orthorhombic zinc silicon nitride (space group Pna2_1), (001) biaxial strain, ε = +1%
functional: TPSS
me*: 0.34 m_e

WMo3S8 (space group P-6m2), -1.5% uniaxial strain along [11-20]
functional: GFN1-xTB (tight binding)
remark: doubtful: it relaxed to a cell whose proportions differ from the given one's by over 8%
me*: 0.96 m_e

rhombohedral BaTiO3 (space group R3m), -1.6% uniaxial strain along [0001]
functional: GLLB-SC
me*: 1.08 m_e
observed: unstrained BaTiO3 (phase not stated): electron mass = 10 m_e (smallest effective mass, slightly oxygen-deficient)

BaSrTi2O6 (space group P4/mmm), -1% biaxial strain in the (110) plane
functional: DFT (PBE)
me*: 0.58 m_e

MgZn4O5 (space group C2/m), +1.5% uniaxial strain along [001]
functional: r2SCAN meta-GGA
me*: 0.24 m_e

Cs2NaAlF6 (cesium sodium aluminum fluoride) (space group Fm-3m)
functional: DFT-LDA
me*: 0.44 m_e

CuNbO3 (copper niobium oxide) (space group R-3c)
functional: DFT (PBEsol)
me*: 0.51 m_e

GeBiSbTe4, two-dimensional (2D) nanosheet
functional: WC
me*: 0.09 m_e

ordered AlP0.25As0.75 (space group Pmm2), (001) biaxial strain, ε = +2%
functional: PBEsol+D3(BJ)
me*: 0.33 m_e

Ag2LiScCl6 (silver lithium scandium chloride) (space group Fm-3m)
functional: DFT (PBEsol)
me*: 0.34 m_e

Li6LaYP4 (lithium lanthanum yttrium phosphide) (space group P2/m)
functional: DFT (PBE)
remark: doubtful
me*: 0.28 m_e

TiSiC2 (space group P6_3mc), uniaxial strain ε = -4.5% along [1-100]
functional: DFT (PBEsol)
me*: 0.39 m_e